{"formula": "aqueous-phase hydrolysis of the Si-Ge linkage by water in the Si(GeH3)(OH)2-GeH3 cluster representing SiGe", "case": "2 further explicit waters, in pure water, associative path", "xc": "r²SCAN-D4/SMD//B3LYP-D4", "remark": "this method missed its lab check; ωB97M-V's barriers for Ge and SiGe are far above those from measured etch rates", "ΔG‡(25 °C, largest rise from reactants or any earlier minimum) [kJ/mol]": 65.9, "log10 of the pseudo-first-order Eyring rate constant per bond in s⁻¹ at 25 °C in pure water": 1.2}
{"formula": "Si–Si bond of the Si cluster SiH2(OH)–SiH3 oxidized by aqueous H2O2 in the presence of F⁻", "case": "3 further explicit waters, etchant at 1 mol/L, its parts already together, multistep oxidation", "xc": "DLPNO-CCSD(T)/CBS//B3LYP-D4 plus ωB97M-V/SMD solvation", "remark": "this method missed its lab check", "ΔG‡(25 °C, largest rise from reactants or any earlier minimum) [kJ/mol]": 58.4, "log10(k_Eyring/s⁻¹) per bond at 25 °C with 1 mol/L pre-associated etchant": 2.6}
{"formula": "hydrolysis of the Si–H bond of SiH2(OH)-H in water", "case": "3 further explicit waters, in pure water, associative path", "xc": "LC-ωPBE-D3(BJ)/SMD//B3LYP-D4", "remark": "this method missed its lab check", "ΔG‡(25 °C, largest rise from reactants or any earlier minimum) [kJ/mol]": 108.6, "log10 of the pseudo-first-order Eyring rate constant per bond in s⁻¹ at 25 °C in pure water": -6.2}
{"formula": "aqueous Si-N bond scission in Si(OSiH3)2(NH2)-NHSiH3, a silicon oxynitride cluster, by HF in the presence of HCl", "case": "3 further explicit waters, etchant at 1 mol/L, its parts already together, an alternative to the lowest path found, associative path", "xc": "PBE0-D3(BJ)/SMD//B3LYP-D4", "remark": "this method missed its lab check; ωB97M-V's Si-N barriers are far below those from measured etch rates", "ΔG‡(25 °C, largest rise from reactants or any earlier minimum) [kJ/mol]": 45.1}
{"formula": "wet-etch reaction in which aqueous NH2O⁻ breaks the Si-Si bond of silicon modeled as a SiH2(OH)-SiH3 cluster", "case": "3 further explicit waters, etchant at 1 mol/L, an alternative to the lowest path found, associative path", "xc": "r²SCAN-D4/SMD//B3LYP-D4", "remark": "this method missed its lab check", "ΔG‡(25 °C, largest rise from reactants or any earlier minimum) [kJ/mol]": 44.4}
{"formula": "wet-chemical scission of the tin silicate model compound SiF3–OSn(OH)3 at its Si–O linkage by F⁻ in aqueous medium", "case": "3 further explicit waters, etchant at 1 mol/L, associative path", "xc": "PBE0-D3(BJ)/SMD//B3LYP-D4", "remark": "this method missed its lab check; the metal has fewer neighbors than in many solids, so may react far more easily than its film; the metal may hold too few waters; forms with a further bridge, which can be much lower, were left out", "ΔG‡(25 °C, largest rise from reactants or any earlier minimum) [kJ/mol]": 30.5, "base-10 logarithm of the per-bond Eyring rate in s⁻¹ at 25 °C and an etchant concentration of 1 mol L⁻¹": 7.4}
{"formula": "oxidation of the Si–C bond in Si(OH)F2-CH3 (a cluster model of a low-k organosilicate dielectric) by aqueous H2O2", "case": "3 further explicit waters, etchant at 1 mol/L, an alternative to the lowest path found, multistep oxidation", "xc": "ωB97M-V/C-PCM//B3LYP-D4", "remark": "this method missed its lab check", "ΔG‡(25 °C, largest rise from reactants or any earlier minimum) [kJ/mol]": 151.8}
{"formula": "H3PO4 attack on a Sc(OH)F(H2O)-OSc(OH)2(H2O) cluster representing Sc2O3 with Sc–O bond rupture in aqueous medium", "case": "3 further explicit waters, etchant at 1 mol/L, a path on which the metal first binds the new group", "xc": "ωB97M-V/C-PCM//B3LYP-D4", "remark": "this method missed its lab check; the metal has fewer neighbors than in many solids, so may react far more easily than its film; the metal may hold too few waters; ωB97M-V's barriers on metals are below measured ones; forms with a further bridge, which can be much lower, were left out", "ΔG‡(25 °C, largest rise from reactants or any earlier minimum) [kJ/mol]": 62.5, "base-10 logarithm of the per-bond Eyring rate in s⁻¹ at 25 °C and an etchant concentration of 1 mol L⁻¹": 1.8}